First-principles data

[MS2] Cd3ZnTe3Se (space group R3m) (remark: doubtful: it includes the strain energy of another functional's geometry): energy relative to the composition-weighted average of Cd3ZnSe4 and Cd3ZnTe4 in their P-43m forms = 11.02 meV/atom